Task: estimate the r2SCAN result for CaLaSn (P4/nmm).
Answer: resistivity times mean free path along worst axis 69.3 ×10⁻¹⁶ Ω m² and spin polarisation of current 83 %

Q: What does r2SCAN give for Y3Ni2PdIn3 (P-62m)?
A: The resistivity times mean free path along worst axis is 22.4 ×10⁻¹⁶ Ω m².

Q: What does r2SCAN give for Ca1 La2 Ni3 Pt6 (R-3m)?
A: The resistivity times mean free path along worst axis is 25.8 ×10⁻¹⁶ Ω m² and the spin polarisation of current is -8 %.

Q: What does r2SCAN give for Ag6 Mg1 Zn6 (Immm)?
A: The resistivity times mean free path along worst axis is 15.0 ×10⁻¹⁶ Ω m².

Q: What does r2SCAN give for Al8 Ir2 Zn1 (C2/m)?
A: The resistivity times mean free path along worst axis is 28.3 ×10⁻¹⁶ Ω m².

Q: What does r2SCAN give for Cr1 Rh1 (Cmmm)?
A: The resistivity times mean free path along worst axis is 17.8 ×10⁻¹⁶ Ω m².

Task: estimate the r2SCAN result for Au1 Ge2 Y2 (P4/mbm).
Answer: resistivity times mean free path along worst axis 20.1 ×10⁻¹⁶ Ω m²

Q: What does r2SCAN give for Mn1 N1 Zr3 (Cmcm)?
A: The resistivity times mean free path along worst axis is 37.8 ×10⁻¹⁶ Ω m².

Task: estimate the r2SCAN result for Al1 C2 Mn4 Si1 (P-6m2).
Answer: resistivity times mean free path along worst axis 30.2 ×10⁻¹⁶ Ω m²

Task: estimate the r2SCAN result for As1 Hf2 Ni9 (P4/mmm).
Answer: resistivity times mean free path along worst axis 112 ×10⁻¹⁶ Ω m²

Q: What does r2SCAN give for InGa3 (Cmcm)?
A: The resistivity times mean free path along worst axis is 12.9 ×10⁻¹⁶ Ω m².

Task: estimate the r²SCAN+rVV10 result for Al1 Cu1 Sr2 (R3m).
Answer: resistivity times mean free path along worst axis 24.8 ×10⁻¹⁶ Ω m² and spin polarisation of current 21 %

Task: estimate the r2SCAN result for LaRhSi3 (I4mm).
Answer: resistivity times mean free path along worst axis 18.2 ×10⁻¹⁶ Ω m²

Q: What does r2SCAN give for Sc4Mg3Ga (P4/mmm)?
A: The resistivity times mean free path along worst axis is 29.1 ×10⁻¹⁶ Ω m² and the spin polarisation of current is 2 %.

Task: estimate the r2SCAN result for B2 Ca3 Pd6 Pt1 (R-3m).
Answer: resistivity times mean free path along worst axis 48.4 ×10⁻¹⁶ Ω m²

Q: What does r2SCAN give for Fe4 La1 Sn6 (I-42m)?
A: The resistivity times mean free path along worst axis is 28.0 ×10⁻¹⁶ Ω m² and the spin polarisation of current is 57 %.

Q: What does r2SCAN give for Ru6 Ti5 W1 (Immm)?
A: The resistivity times mean free path along worst axis is 19.2 ×10⁻¹⁶ Ω m².

Q: What does r²SCAN+U give for Fe1 Ir1 O8 Rh2 (Cmmm)?
A: The resistivity times mean free path along worst axis is 64.9 ×10⁻¹⁶ Ω m².

Q: What does r²SCAN+rVV10 give for Am2 Cu1 K1 Se4 (Cmcm)?
A: The resistivity times mean free path along worst axis is 90.7 ×10⁻¹⁶ Ω m² and the spin polarisation of current is 100 %.

Task: estimate the r2SCAN result for Fe1 Mo5 V6 (Immm).
Answer: resistivity times mean free path along worst axis 9.70 ×10⁻¹⁶ Ω m² and spin polarisation of current -24 %

Q: What does r2SCAN give for Mn1 S6 Ti3 (R-3)?
A: The resistivity times mean free path along worst axis is 80.7 ×10⁻¹⁶ Ω m² and the spin polarisation of current is -65 %.

Q: What does r2SCAN give for Au3 Ba2 Ga6 (P-62m)?
A: The resistivity times mean free path along worst axis is 31.3 ×10⁻¹⁶ Ω m².

Q: What does r²SCAN+U give for B1 Ni3 O5 (P2/m)?
A: The resistivity times mean free path along worst axis is 61.8 ×10⁻¹⁶ Ω m² and the spin polarisation of current is 100 %.

Task: estimate the r2SCAN result for Ge4 Ir2 Sr3 (C2/m).
Answer: resistivity times mean free path along worst axis 34.9 ×10⁻¹⁶ Ω m²